| Compound | Case | Method | N↑ − N↓ summed over all Hf atoms [electrons] | N↑ − N↓ summed over all Nb atoms [electrons] | N↑ − N↓ summed over all O atoms [electrons] |
|---|---|---|---|---|---|
| monoclinic HfO2 | Nb_Hf, net charge -1, spin quantum number 1, approx. C1 local symmetry | DD-PBE0 on HSE06 geometries | 0.10 | 1.48 | 0.42 |